CdSe/Cd0.5625Mg0.4375Se on Zn0.125Cd0.875Se(001) by HSE06 + spin-orbit coupling => CBO (Cd0.5625Mg0.4375Se − CdSe) 0.502 eV, VBO (CdSe − Cd0.5625Mg0.4375Se) 0.330 eV, computed band gap Eg of CdSe 1.37 eV, computed band gap Eg of Cd0.5625Mg0.4375Se 2.21 eV
Ag/Ni metal–metal heterointerface by DFT-r2SCAN => interfacial energy 0.828 J m-2, ideal work of adhesion 2.21 J m-2
Ia-3 La2O3(110) on F-43m CdTe(110) by r²SCAN+rVV10 => interface separation energy 0.424 J m-2, smallest cross-interface atomic separation 2.13 angstrom, interface dipole Δ -1.12 eV
η-Ti4Ni2O by DFT-r2SCAN => G 100 GPa, Young modulus 251 GPa [expt.: Ti4Ni2O (phase not stated): Young's modulus 261.9 GPa (reaction phase in brazed joint, nanoindentation)]
F-43m ZnS(110) on C2/m Al2O3(100), fit 2 by r²SCAN+rVV10 => interface separation energy 0.325 J m-2, smallest cross-interface atomic separation 2.25 angstrom, interface dipole Δ 0.126 eV
SiH/In2Se3-oct van der Waals heterostructure by HSE06 with r²SCAN's spin-orbit shift (remark: unreliable, as it has next to no gap) => computed band gap Eg of In2Se3-oct 1.50 eV, computed band gap Eg of SiH 2.91 eV
β-(AlxGa1−x)2O3 (x = 0.125)/β-Al1.25In0.25Ga0.5O3, pseudomorphic on β-Ga2O3(010) by a dielectric-dependent hybrid + spin-orbit coupling (remark: this method failed a lab check: barrier for holes) => VBO (β-Al0.25Ga1.75O3 − β-Al1.25In0.25Ga0.5O3) 0.177 eV
Zn5Si2O8(O2) (C2221, no. 20) by DFT-r2SCAN => B0 111 GPa
cubic hafnium nitride (100) on top of tetragonal AlInP2 (112) [zincblende (110)] by r²SCAN+rVV10 (remark: this method failed a lab check: work of separation) => interface separation energy 1.65 J m-2
Fm-3m PrH2(111) on Fd-3m Ge(111) by r²SCAN+rVV10 with HSE06 band edges (remark: this method failed a lab check: a barrier's change between two metals on one substrate; 4f levels left out) => n-type SBH 0.529 eV, p-type SBH 0.142 eV
Ti4Mn2O (Fd-3m, no. 227) by DFT-r2SCAN => E_f -0.92 eV per atom
Na5Mg6Zn4Al5S20 (Cm, no. 8) by DFT-r2SCAN => net magnetic moment μ 0.00 Bohr magnetons per atom
Ni(001) on CaWO4(001) (scheelite structure) by r²SCAN+rVV10 with HSE06 band edges => n-type SBH 1.42 eV
lutetium/boron phosphide (110) metal-semiconductor junction by r²SCAN with HSE06 band edges (remark: this method failed a lab check: a barrier's change between two contacts on one III–V crystal; this method failed a lab check: a barrier's change between two nitrides or other such compounds on Si or Ge) => n-type SBH 1.25 eV, p-type SBH 0.695 eV
zircon-type zirconium silicate (100) on top of rhombohedral copper indium oxide (01-12) by r²SCAN+rVV10 => interface separation energy 1.39 J m-2, smallest cross-interface atomic separation 2.16 angstrom, interface dipole Δ 0.973 eV
cubic zirconium dodecaboride (100) contact to t-ZrO2 (001) by r²SCAN+rVV10 with HSE06 band edges (remark: this method failed a lab check: a barrier's change between two metals on one substrate) => n-type SBH 1.69 eV, p-type SBH 4.00 eV
hafnium (0001) coating on polar orthorhombic hafnia-structured hafnium oxide (100) by r²SCAN+rVV10 => interfacial separation 1.41 angstrom
cadmium selenide/MgS1−xSex (x = 0.9375), pseudomorphic on InP(001) by HSE06 + spin-orbit coupling => CBO (MgS0.0625Se0.9375 − CdSe) 1.30 eV, VBO (CdSe − MgS0.0625Se0.9375) 0.942 eV, computed band gap Eg of CdSe 1.30 eV, computed band gap Eg of MgS0.0625Se0.9375 3.54 eV
GaPt deposited on a-Al2O3 by r²SCAN with HSE06 band edges (remark: a learned potential made the glass; doubtful) => p-type SBH 4.04 eV
antifluorite potassium telluride (110)/orthorhombic phosphorus (010) interface by r²SCAN+rVV10 with HSE06 band edges => VBO (K2Te − P) -0.694 eV, CBO (K2Te − P) 1.69 eV
orthorhombic niobium monoboride (010) on top of zinc-blende boron nitride (110), fit 2 by r²SCAN+rVV10 (remark: this method failed a lab check: work of separation) => interface separation energy 2.87 J m-2
hafnium monosilicide/gallium phosphide (001) metal-semiconductor junction by DFT-r2SCAN => interfacial energy 0.660 J m-2
cubic gallium arsenide (110)/monoclinic gallium(III) selenide (010) interface by r²SCAN+rVV10 with HSE06 band edges => VBO (GaAs − Ga2Se3) 1.10 eV, CBO (GaAs − Ga2Se3) 0.348 eV
BiTeI on WSe2 by r²SCAN+rVV10 => interlayer binding energy 13.4 meV/Å^2, interlayer spacing 3.62 angstrom
I-42d SiO2(110) on P63mc ZnO(10-10) by r²SCAN+rVV10 with HSE06 band edges => VBO (SiO2 − ZnO) -2.22 eV, CBO (SiO2 − ZnO) 3.09 eV
orthorhombic copper diselenide (010) on top of rhombohedral indium fluoride (10-14), fit 2 by r²SCAN+rVV10 (remark: this method failed a lab check: work of separation) => interface separation energy 0.702 J m-2
Fm-3m Pt(100) on P-6m2 NbN(10-10), fit 3 by r²SCAN+rVV10 => interface separation energy 2.85 J m-2, smallest cross-interface atomic separation 2.03 angstrom, work function difference (Pt minus NbN) 0.316 eV
diamond (C) by DFT-r2SCAN => net magnetic moment μ 0.00 Bohr magnetons per atom
ZrNbGa2Al4 (P4mm, no. 99) by r²SCAN+rVV10 => Wad on Al(001) (r²SCAN+rVV10) 3.69 J m-2
Mn7Fe2Co3Ni6 (P4/mmm, no. 123) by DFT-r2SCAN => largest site-resolved magnetic moment 3.76 Bohr magnetons, saturation magnetic polarisation Js 2.30 T, modulus of the electron spin polarization P(EF) 9 %, lowest energy among non-FM spin configurations, referenced to FM 32 meV per magnetic atom
monolayer HfS2 on Cd(0001) by r²SCAN+rVV10 with HSE06 band edges (remark: this method failed a lab check: a barrier's change between two contacts, against spectra) => n-type SBH 0.234 eV, p-type SBH 1.82 eV
TaCo2Be (P4/mmm, no. 123) by DFT-PBEsol => mass per unit volume 11.44 g/cm3, decomposition energy (negative if stable) 131 meV atom⁻¹, DOS at the Fermi level 0.97 per eV per atom